DFT results

Calculations on HfZr$_4$TiSi$_4$ in P4/m with r²SCAN yield a length of lattice vector a of 6.961 Å and a c-axis lattice parameter of 3.735 Å. Calculations on a neutral Ni self-interstitial in Hf$_2$Ni$_2$Si$_3$ in P2$_1$/m (supercell of 28 atoms) with GGA-PBEsol yield an electronic DOS in a window of about ±0.4 eV centered on the Fermi energy of 0.402 states/eV per atom. With TM, we obtain for a Fe-on-Ni substitution (next to 6 Al, 2 Cu and 6 Ni) in Ni$_6$CuAl$_5$ in Immm (x_Fe = 8.33%) an electronic DOS in a window of about ±0.4 eV centered on the Fermi energy of 0.537 states/eV per atom, a spin polarization near the Fermi level of -2.31 %, a total magnetic moment per cell of 1.704 μ_B and a maximum site-projected spin moment of 1.267 μ_B. With HISS, we obtain for YPd$_3$S$_4$ in Pm$\bar{3}$n an electronic DOS in a window of about ±0.4 eV centered on the Fermi energy of 0.245 states/eV per atom. Calculations on NbGa5Se9 in P1 (middle pair) with WC (remark: doubtful: it includes the strain energy of another functional's geometry) yield a binding energy E$_b$ of the defect pair (negative for attraction) of 0.005 eV. With GGA-PBEsol, we obtain for a (10$\bar{1}$1) slab of MgAg$_3$Ga$_3$ (~13 Å thick, indexed on the ordered crystal's axes, outermost Ag replaced by Zn) a vacuum work function of 4.21 eV. Calculations on a Sb-on-Te substitution (site 2 of 2) in ordered PbSe$_{0.5}$Te$_{0.5}$ in Imma (x_Sb = 12.5%) with r²SCAN yield a length of lattice vector a of 8.964 Å, a unit-cell edge length b of 12.74 Å, a c-axis lattice parameter of 8.961 Å, an average distance from the impurity site to the 6 nearest atoms of 3.130 Å and a volume change per atom of -0.721 %. Calculations on a neutral S-on-Pb antisite (site 3 of 3) in PbCdS2 in P1 (24-atom cell, from the pure elements) with TM (remark: doubtful: it includes the strain energy of another functional's geometry) yield an E$_f$ of 1.99 eV.